Al substituting for In in Sc2InN3 in P-3m1 (1 in 6) was studied in DFT (PBE) (remark: doubtful), where its substitutional energy equals -2.35 eV.
The (100) surface of GeSc2SeTe3 in Imm2 (11.6 Å film) was studied in DFT-LDA (remark: doubtful: it includes the strain energy of another functional's geometry), where its surface formation energy equals 0.25 J m⁻².
Within DFT (PBE), the (110) face of sellaite (magnesium fluoride) (13.1 Å film) is found to have an IP of 8.91 eV.
Within hybrid DFT (HSE06), the (11-20) face of trigonal TiSi3C4 in No. 156 (7.8 Å film) is found to have an IP of 5.30 eV.
The (110) face of tetragonal ordered Sn0.25Si0.25Ge0.5 in No. 122 (8.3 Å film, hydrogen-capped) was studied in DFT (PBE), where its electron affinity equals 3.58 eV.
The (10-10) face of trigonal AgPd2AuSn2 in No. 164 (16.1 Å film) was studied in DFT (r2SCAN) (remark: doubtful: it includes the strain energy of another functional's geometry), where its surface formation energy equals 0.64 J m⁻².
Within revTPSS, the (110) face of zinc-blende Si0.5Ge0.5 (9.8 Å film, hydrogen-capped) is found to have an IP of 4.59 eV.
A (001) slab of ZrC (zirconium carbide) (about 9 Å thick, with Hf for the outermost Zr) was studied in DFT-LDA, where its work function φ equals 4.41 eV.
Within DFT (PBE), rhombohedral NbW3Mo3 in No. 160 is found to have a density of states within about 0.4 eV of the Fermi energy of 0.470 states/eV per atom.
Within DFT (PBEsol), trigonal ordered InAs0.375P0.125Sb0.5 in No. 156 is found to have an E_f of -0.10 eV/atom.
Within PBE0@PBE, a (110) slab of BaTe (barium telluride) (about 10 Å thick) is found to have a computed minimum vertical band gap of 3.212 eV.
Within DFT (r2SCAN), Ba substituting for Sr in SrPd5 in P6/mmm (1 in 6) is found to have a substitutional energy of 0.13 eV.
Within DFT (PBE), cubic ZrSn3C4 in No. 215 is found to have a mh* (harmonic average over directions) of 0.745 mₑ, a ZrC–SnC mixing energy (F-43m endmembers as reference) of 71.4 meV per atom, a VRH shear modulus G of 61.08 GPa, a VRH-averaged elastic modulus E of 156.6 GPa and a maximum zone-centre vibrational frequency of the computational cell of 681.5 cm-1.
orthorhombic TiMo2TaS8 in No. 25 was studied in rev-vdW-DF2, where its density of states within about 0.4 eV of the Fermi energy equals 0.487 states/eV per atom.
The (110) face of CsCl-type AlFe (4.0 Å film) was studied in DFT (PBE), where its density of states within about 0.2 eV of the Fermi energy equals 1.014 states/eV per atom, its spin polarization near EF equals -47.24 % and its largest local spin magnetic moment μ_spin equals 2.133 μ_B.
Within HSE06@PBE, a freestanding sheet of trigonal HfO2 (hafnium oxide) in No. 164 (2 layers) is found to have an IP of 9.10 eV.
The (110) surface of TiNbCu4 in Amm2 (7.7 Å film) was studied in DFT (PBEsol), where its ⟨dNN⟩ equals 2.497 angstrom, its separation of the film's two opposite outermost atomic planes equals 6.810 angstrom and its closest atom–atom distance equals 2.445 angstrom.
Li substituting for Ni in Heusler Ni2MnSb in Fm-3m (25% Li) was studied in r2SCAN+rVV10, where its density of states within about 0.4 eV of the Fermi energy equals 0.338 states/eV per atom, its spin polarization near EF equals 0.31 %, its net spin magnetisation per cell equals 8.794 μ_B and its largest local spin magnetic moment μ_spin equals 3.979 μ_B.
The (0001) face of trigonal CaMg2Sb2 in No. 164 (7.5 Å film) was studied in HSE06@PBE, where its electron affinity equals 2.10 eV.
Within HSE06@PBE, the (110) surface of SnGeSe2 in Cmc21 (12.5 Å film) is found to have a computed minimum vertical band gap of 1.560 eV.
Within DFT (r2SCAN), a neutral O interstitial in HfZrH4 in Imma (24-atom cell, from the pure elements) (remark: doubtful) is found to have a ΔEf of -3.20 eV.
TiIrSi2 in P21/m was studied in PET-OMAD-S (machine-learned potential), where its average volume per atom equals 13.9 A^3/atom.
orthorhombic GaBNSb in No. 31 was studied in DFT (PBEsol), where its average volume per atom equals 14.7 A^3/atom.
Within DFT (PBE), a neutral Co monovacancy (V_Co) in cubic Co3NiSi8 in No. 221 (24-atom cell) is found to have a density of states within about 0.4 eV of the Fermi energy of 0.284 states/eV per atom.
Within DFT (PBE), a neutral Zn-on-In antisite (Zn_In) in tetragonal Ag6ZnIn in No. 123 (32-atom cell) is found to have an average outward movement of the atoms coordinating the defect site of -0.050 angstrom and a displacement d_max of the most displaced host atom of 0.068 angstrom.
Within DFT (PBEsol), a Hf-on-Zr substitution (Hf_Zr) (6-fold site) in η-Zr4Ru2N (1 in 16) is found to have a substitutional energy of -0.26 eV.
A neutral C monovacancy (V_C) (next to 6 Hf) in monoclinic ordered Hf0.8Zr0.2C in No. 12 (30-atom cell, from the pure elements) was studied in DFT (r2SCAN), where its ΔEf equals 1.56 eV.
Within DFT (PBEsol), a neutral Al monovacancy (V_Al) (11-fold site) in orthorhombic Hf2Al3 in No. 43 (30-atom cell) is found to have a density of states within about 0.4 eV of the Fermi energy of 0.598 states/eV per atom.
monoclinic ordered PbGe0.5Si0.5O4 in No. 12 was studied in SevenNet-0 (machine-learned potential), where its E_f equals -1.35 eV/atom.
The (100) surface of GaAl2As3 in Imm2 (6.0 Å film) was studied in PW91 (remark: doubtful: it includes the strain energy of another functional's geometry), where its surface formation energy equals 0.76 J m⁻².
Within DFT (r2SCAN), orthorhombic Ti3W3Ir2 in No. 25 is found to have a density of states within about 0.4 eV of the Fermi energy of 0.670 states/eV per atom.
Within HSEsol, orthorhombic ordered Zr0.25Ti0.75O2 in No. 71 is found to have a computed band gap Eg of 3.42 eV.